tetragonal InTlHf2Sc4 (P4/mmm), 3/3 superlattice by HISS → calculated electronic band gap 0.0 eV